Within r²SCAN0, orthorhombic FeC4O4 (space group Ibam, orthorhombic) ([100] axis strained by +2%, remaining dimensions unchanged) is found to have a theoretical band gap of 4.20 eV.
Within HSE06+D3, trigonal Bi2Te3 (space group P-3m1, trigonal) (biaxially strained by -1% in the (0001) plane) is found to have a theoretical band gap of 1.14 eV. Experiment gives unstrained Bi2Te3 (phase not stated) a band gap of 0.15 eV (approximate value).
rhombohedral Mg3Sn2S2Te3 (space group R3m, rhombohedral) was studied in r²SCAN0, where its theoretical band gap equals 0.96 eV.
orthorhombic SbNS2Cl6 (space group Immm, orthorhombic) was studied in GW (G0W0 from HSE06), where its theoretical band gap equals 4.67 eV.
Within HSE06, rhombohedral InBiS2 (space group R-3m, rhombohedral) is found to have a theoretical band gap of 0.00 eV.
BiNb2Te3 (space group P-3m1) (on the lattice of BiSb2Te3) was studied in HSE06+D3(BJ), where its theoretical band gap equals 0.00 eV.
Within r²SCAN+rVV10, orthorhombic Hf2TiNi4Ge4 (space group Immm, orthorhombic) ([010] axis strained by +1.6%, remaining dimensions unchanged) is found to have a theoretical band gap of 0.00 eV.
Within PBE0@PBE, anti-CdCl2-type Cs2O is found to have a theoretical band gap of 2.99 eV. In the lab, Cs2O (R-3m) shows a band gap of 2.0 eV.